Calculated properties

bare Cu(100), reaction Ru(EtCp)2 → C14H17Ru* + H* (by C-H scission; Ru(EtCp)2 = bis(ethylcyclopentadienyl)ruthenium) at a full inhibitor layer of butanethiol (bound by BuSH → C4H9S* + ½ H2; 5.9 per nm²), 1.01 nm² cell; optB88-vdW//r2SCAN+rVV10 (remark: not checked against measurements; a surface atom is drawn up, over an unknown barrier; crowded by its periodic images; from a constrained structure, not a true saddle; its electronic state is in doubt); activation energy from the adsorbed state 4.33 eV
bare TiN(100), reaction [C8H17O3P]H* + Ru(EtCp)2 → [C8H17O3P]Ru(EtCp)* + EtCpH (Ru(EtCp)2 = bis(ethylcyclopentadienyl)ruthenium) at a full inhibitor layer of octylphosphonic acid (bound by OctPO3H2 → PC8H18O3* + ½ H2; 5.0 per nm²), less one molecule per cell,, 1.78 nm² cell, gas at 10 Pa; transition-state theory on rev-vdW-DF2//r2SCAN+rVV10 (remark: not checked against measurements; a lower path may exist; from a constrained structure, not a true saddle; its electronic state is in doubt; the final products' energy is unknown; with estimated vibrations); log10 of the net turnover frequency in s⁻¹ at 150 °C, neglecting competing reactions -88.3; log10 of the net turnover frequency in s⁻¹ at 250 °C, neglecting competing reactions -71.6; log10 of the net turnover frequency in s⁻¹ at 350 °C, neglecting competing reactions -60.3
bare Mo(110), reaction Ru(acac)2(CO)2 → Ru(acac)(CO)2* + acac* (Ru(acac)2(CO)2 = bis(acetylacetonato)dicarbonylruthenium), 1.54 nm² cell; optB88-vdW//r2SCAN+rVV10 (remark: r2SCAN+rVV10 missed its lab check on barriers; a higher saddle may lie on the way; a lower path may exist; a structure isn't fully relaxed; an unconfirmed saddle; the adsorbed molecule has a nearly broken bond; the saddle may be that of another motion); activation energy from the adsorbed state 0.09 eV
Ru (0001), bare, tetrakis(dimethylamido)hafnium adsorbed on a full inhibitor layer of 1-hexene (bound by BuCHCH2 → C6H11* + ½ H2; 4.4 per nm²), less one molecule per cell,, lateral cell area 1.57 nm², under 10 Pa of gas; transition-state theory on rev-vdW-DF2//r2SCAN+rVV10 (remark: not checked against measurements; with estimated vibrations); log₁₀ of the equilibrium fractional surface coverage of the undissociated molecule at 250 °C, reactions excluded -7.8
a-HfO₂ with an OH site density of 6.7 sites/nm², reaction O-H* + Hf(NMe2)4 → O-Hf(NMe2)3* + HNMe2 (Hf(NMe2)4 = tetrakis(dimethylamido)hafnium) at a full inhibitor layer of isopropanol (bound by iPrOH + OH* → C3H7O* + H2O; 5.0 per nm²), less one molecule per cell,, lateral cell area 1.19 nm², under 10 Pa of gas; transition-state theory on rev-vdW-DF2//r2SCAN+rVV10 (remark: not checked against measurements; one patch of a glass that a learned potential made; with estimated vibrations); log10 of the net turnover frequency in s⁻¹ at 150 °C, neglecting competing reactions -29.9; log10 of the net turnover frequency in s⁻¹ at 250 °C, neglecting competing reactions -25.2; log10 of the net turnover frequency in s⁻¹ at 350 °C, neglecting competing reactions -22.0
Si₀.₅Ge₀.₅(100) with OH on each dimer's Si and H on its Ge, on alternate sides of the row, reaction MoO2Cl2 → MoOCl2(H)* + O* (in which the surface's Si-Ge bond parts, with what it took from the surface in brackets, with further changes of bonds), supercell area of 1.22 nm²; r2SCAN+rVV10 (remark: one random arrangement of the alloy); dTS(O–Si) of the bond formed in the reaction 1.97 angstrom; Si–Ge separation at the saddle point for the bond that breaks 2.57 angstrom; lower bound on the imaginary frequency of the transition state 100 cm^-1
a-SiO₂ with an OH site density of 4.1 sites/nm², reaction C4H7O2* + H2O → nPrCOOH + OH* at a full inhibitor layer of butanoic acid (bound by nPrCOOH + OH* → C4H7O2* + H2O; 3.4 per nm²), supercell area of 1.45 nm²; ωB97M-V//r2SCAN+rVV10 (remark: r2SCAN+rVV10 missed its lab check on layers' densities and losses; a higher saddle may lie on the way; one patch of a glass that a learned potential made; the slab has a lower form); activation energy from the adsorbed state 0.92 eV; transition-state energy referenced to the reactants at infinite separation 0.41 eV
a-Al₂O₃ with an OH site density of 7.2 sites/nm², reaction MoF6 → MoF5* + F* at a full inhibitor layer of butylphosphonic acid (bound by BuPO3H2 + OH* → PC4H10O3* + H2O; 5.4 per nm²), less one molecule per cell,, lateral cell area 1.11 nm², under 10 Pa of gas; transition-state theory on rev-vdW-DF2//r2SCAN+rVV10 (remark: not checked against measurements; a higher saddle may lie on the way; an unconfirmed saddle; one patch of a glass that a learned potential made; the product can fall back, so it assumes a further step that takes 1 s; the reference layer relaxed to a lower form; the slab has a lower form; with estimated vibrations); log10 of the net turnover frequency in s⁻¹ at 250 °C, neglecting competing reactions -7.2
W (110), bare, reaction Hf(NO3)4 → HfN4O12* (with its ring open) at a full inhibitor layer of aniline (bound by aniline → C6H6N* + ½ H2; 2.7 per nm²), less one molecule per cell,, supercell area of 1.48 nm²; optB88-vdW//r2SCAN+rVV10 (remark: not checked against measurements; other bonds change too); E(adsorbed products) − E(separated reactants) -9.44 eV
native oxide of molybdenum, modeled as amorphous MoO₃ with 4.1 OH per nm², reaction O-H* + Ru(EtCp)(dmpd) → O-Ru(EtCp)* + Hdmpd (Ru(EtCp)(dmpd) = (2,4-dimethylpentadienyl)(ethylcyclopentadienyl)ruthenium), lateral cell area 1.46 nm², under 10 Pa of gas; transition-state theory on HSE06-D3(BJ)//r2SCAN+rVV10 (remark: r2SCAN+rVV10 missed its lab check on sticking probabilities; an electron probably moves on adsorption; an upper limit; from a constrained structure, not a true saddle; its electronic state is in doubt; one patch of a glass that a learned potential made; the adsorbed molecule is an ion; with estimated vibrations); log10 of the net turnover frequency in s⁻¹ at 150 °C, neglecting competing reactions -10.6; log10 of the net turnover frequency in s⁻¹ at 250 °C, neglecting competing reactions -6.3; log10 of the net turnover frequency in s⁻¹ at 350 °C, neglecting competing reactions -3.4; log10 of the net turnover frequency in s⁻¹ at 450 °C, neglecting competing reactions -1.9
clean (111) face of CoSi₂ exposing a Si-Co-Si triple layer, reaction [C5H14NSi]* + Ru(tmm)(CO)3 → [C5H14NSi]Ru(tmm)(CO)2* + CO (Ru(tmm)(CO)3 = tricarbonyl(trimethylenemethane)ruthenium) at a full inhibitor layer of (dimethylamino)trimethylsilane (bound by SiMe3(NMe2) → SiC5H14N* + H*; 2.7 per nm²), lateral cell area 1.10 nm², under 10 Pa of gas; transition-state theory on r2SCAN+rVV10 (remark: not checked against measurements; from a constrained structure, not a true saddle; with estimated vibrations); log10 A (s⁻¹), reaction from the adsorbed state, 250 °C 10.7; log10 of the rate constant from the adsorbed state in s⁻¹ at 250 °C -24.9
Si(100)-(2×1), with one H on each dimer atom, carrying the product of Mo(MeCp)(CO)2(NO) → Mo(MeCp)(CO)(NO)* + CO, reaction MoH(MeCp)(CO)(NO)* + H2 → MoH2(CO)(NO)* + MeCpH, 1.18 nm² cell; rev-vdW-DF2//r2SCAN+rVV10 (remark: not checked against measurements; other bonds change too); E(adsorbed products) − E(separated reactants) 1.31 eV; desorption energy of the gaseous by-product 1.80 eV
bare c-TaN(100) (distorted), tris(acetylacetonato)ruthenium adsorbed, lateral cell area 1.54 nm², under 10 Pa of gas; transition-state theory on rev-vdW-DF2//r2SCAN+rVV10 (remark: not checked against measurements; a structure isn't fully relaxed; crowded by its periodic images; its electronic state is in doubt; the adsorbed molecule has a nearly broken bond; the ideal slab's distortion is peculiar to this cell); log₁₀ of the equilibrium fractional surface coverage of the undissociated molecule at 250 °C, reactions excluded 0.0
model Ru native oxide: disordered RuO₂ overlayer on Ru(0001), 3.8 OH per nm², reaction Ru(EtCp)2 → Ru(EtCp)* + EtCp* (Ru(EtCp)2 = bis(ethylcyclopentadienyl)ruthenium), supercell area of 1.57 nm²; rev-vdW-DF2//r2SCAN+rVV10 (remark: not checked against measurements; its electronic state is in doubt; one patch of a glass that a learned potential made); E(adsorbed products) − E(separated reactants) 0.72 eV
hydroxylated hexagonal La₂O₃(0001) (10.0 OH/nm²), reaction O-H* + Ru(EtCp)2 → O-Ru(EtCp)* + EtCpH (Ru(EtCp)2 = bis(ethylcyclopentadienyl)ruthenium) at a full inhibitor layer of butanethiol (bound by BuSH + OH* → C4H9S* + H2O; 5.8 per nm²), supercell area of 1.20 nm²; HSE06-D3(BJ)//r2SCAN+rVV10 (remark: not checked against measurements; from a constrained structure, not a true saddle; the slab has a lower form; the surface has many forms, and lower ones may exist); transition-state energy referenced to the reactants at infinite separation 12.15 eV; transition-state destabilization by the inhibitor (positive if raised), inhibited minus uninhibited surface at their respective best sites 10.83 eV
β-Si3N4(0001) with 6.0 Cl and 6.0 NH per nm², bis(ethylcyclopentadienyl)ruthenium adsorbed, 1.50 nm² cell, gas at 10 Pa; transition-state theory on rev-vdW-DF2//r2SCAN+rVV10 (remark: not checked against measurements); log₁₀ of the equilibrium fractional surface coverage of the undissociated molecule at 250 °C, reactions excluded -8.9
hydroxylated monoclinic ZrO₂ (1̄11) surface with a bridging OH density of 4.5 nm⁻², reaction Ru(acac)3 → Ru(acac)2* + acac* (Ru(acac)3 = tris(acetylacetonato)ruthenium), supercell area of 1.33 nm²; optB88-vdW//r2SCAN+rVV10 (remark: r2SCAN+rVV10 missed its lab check on barriers); transition-state energy referenced to the reactants at infinite separation -0.61 eV